Compound & Symmetry & Method & Result \\
\hline
tetragonal BaSrTi2O6 & P4mm & DFT-PBEsol & a-axis length 3.929 Å; c 7.925 Å; crystallographic density D_x 5.657 g/cm³; average distance from each atom to its closest neighbor 2.083 Å; minimum distance from Ti to its nearest neighbors 1.848 Å \\
tetragonal Hf5AlRh4 & P4/mmm & DFT (r2SCAN) & a-axis length 3.350 Å; c 15.50 Å; crystallographic density D_x 12.71 g/cm³; average distance from each atom to its closest neighbor 2.815 Å; minimum distance from Al to its nearest neighbors 2.879 Å; longest Al bond length in the first coordination shell 3.350 Å \\
monoclinic Hf2TiIrO8 & C2/m & DFT (r2SCAN) & a-axis length 9.403 Å; unit-cell edge length b 6.297 Å; c 4.701 Å; crystallographic density D_x 8.651 g/cm³; average distance from each atom to its closest neighbor 1.991 Å; conventional-cell β 90.58 deg \\
triclinic Cu2HPS4 & P1 & DFT-PBEsol & a-axis length 4.974 Å; unit-cell edge length b 5.077 Å; c 6.202 Å; crystallographic density D_x 3.685 g/cm³; average distance from each atom to its closest neighbor 1.936 Å \\